Simulation summary

## Hf2ON2 in I4/mmm
DFT-r2SCAN results
remark: without LO-TO splitting
highest optical phonon frequency at Γ: 800 cm-1

## monoclinic SiAs in C2/m
r2SCAN + spin-orbit coupling results
remark: The undoped crystal's own electrons and holes change the coefficient by 10 μV/K or more up to 10¹⁸ per cm³ at 900 K, and the second set's often at heavier doping and lower temperature too. Those values hang on the gap, and on giving electrons and holes the same relaxation time. r2SCAN usually makes a gap too narrow. HSE06 gives these bands a gap of 1.51 eV
electrical conductivity per relaxation time σ/τ of the undoped material in its most conductive direction at 600 K: 0.00013 ×10¹⁸ per Ω m s
electrical conductivity per relaxation time σ/τ of the undoped material in its most conductive direction at 900 K: 0.011 ×10¹⁸ per Ω m s
undoped electrical conductivity over relaxation time along the second principal axis at 600 K: 9.9e-05 ×10¹⁸ per Ω m s
undoped electrical conductivity over relaxation time along the second principal axis at 900 K: 0.0095 ×10¹⁸ per Ω m s
undoped σ/τ along the least conducting axis at 600 K: 7.3e-05 ×10¹⁸ per Ω m s
undoped σ/τ along the least conducting axis at 900 K: 0.0052 ×10¹⁸ per Ω m s

## BaAu2SnS4 in C2221
r2SCAN+rVV10 and r2SCAN results
remark: signs depend on the cell's orientation
piezoelectric coefficient e14: 0.05 C/m2
piezoelectric coefficient e25: 0.06 C/m2
piezoelectric coefficient e36: -0.07 C/m2

## SnGe3O8 in Immm
DFT-r2SCAN results
dE_g/dT at 300 K: -0.52 meV/K
zero-point motion correction to the bandgap: -452 meV
band gap renormalization at 300 K: -521 meV
thermal shift of the energy gap on going from 0 to 300 K: -69 meV
mean ε∞: 4.10

## Mg5SeS4 in I4/mmm, p-type transport
HSE06 + spin-orbit coupling results
thermopower at 600 K for a doping level of 1e+18 cm⁻³: 702 μV K⁻¹
thermopower at 600 K for a doping level of 1e+19 cm⁻³: 504 μV K⁻¹
thermopower at 600 K for a doping level of 1e+20 cm⁻³: 311 μV K⁻¹
thermopower at 600 K for a doping level of 1e+21 cm⁻³: 145 μV K⁻¹

## In2CrF6 in P-1, for T = 300 K
r2SCAN+U results
phonon thermal conductivity in the a direction inside one 100 nm grain: 1.4 W/m-K
b-axis κph within one 100 nm crystallite: 1.3 W/m-K
c-axis lattice thermal conductivity of a single 100 nm grain: 1.5 W/m-K

## Hf3O3N2 in Cm
DFT-r2SCAN results
ε(0): 16.5

## CaSn5Te6 in C2/m
r2SCAN+rVV10 results
mean phonon frequency ⟨ω⟩ for Ca atoms: 157 cm-1
mean phonon frequency ⟨ω⟩ for Sn atoms: 71 cm-1
mean phonon frequency ⟨ω⟩ for Te atoms: 84 cm-1

## Hg2CdSe3 in Cc, p-type transport
r2SCAN + spin-orbit coupling results
remark: The undoped crystal's own electrons and holes change the coefficient by 10 μV/K or more up to 10¹⁹ per cm³ at 300 K, up to 10²⁰ at 600 K and up to 10²⁰ at 900 K, and the second set's often at heavier doping and lower temperature too. Those values, of which some even have their sign reversed, hang on the gap, and on giving electrons and holes the same relaxation time. r2SCAN can close a real gap
thermopower at 900 K for a doping level of 1e+18 cm⁻³: -54 μV K⁻¹
thermopower at 900 K for a doping level of 1e+19 cm⁻³: -13 μV K⁻¹
thermopower at 900 K for a doping level of 1e+20 cm⁻³: 207 μV K⁻¹
thermopower at 900 K for a doping level of 1e+21 cm⁻³: 123 μV K⁻¹

## GeSiSe3 in P-31m
r2SCAN+rVV10 results
highest phonon frequency ω_max: 511 cm-1
centroid of the phonon DOS: 175 cm-1
Debye temperature from the mean lattice vibrational frequency: 336 K
largest phonon band gap: 108 cm-1
ZPVE: 32.6 meV atom⁻¹
gravimetric heat capacity at constant volume (298 K): 0.341 J/(g K)

## Cd2SnGeP4 in I-4, p-type transport
HSE06 + spin-orbit coupling results
thermopower at 600 K for a doping level of 1e+18 cm⁻³: 597 μV K⁻¹
thermopower at 600 K for a doping level of 1e+19 cm⁻³: 402 μV K⁻¹
thermopower at 600 K for a doping level of 1e+20 cm⁻³: 224 μV K⁻¹
thermopower at 600 K for a doping level of 1e+21 cm⁻³: 91 μV K⁻¹

## Co2TeO6 in P42/mnm, for T = 300 K
r2SCAN+U results
median MFP of heat-carrying phonons: 100 nm
median speed of heat-carrying phonons: 4.4 km s⁻¹
median lifetime of heat-carrying phonons: 22 ps